compound  system  theory  remark  formation energy (against H2O(g), CH4(g) and H2(g)) [eV]
HCOO adsorbed on Mo(110) precovered with 1.7 PhEt per nm²  1.75 nm² cell, PhEt: ethylbenzene  rev-vdW-DF2  this method missed its lab check on clean surfaces; the search may have missed a lower arrangement of the layer  -0.26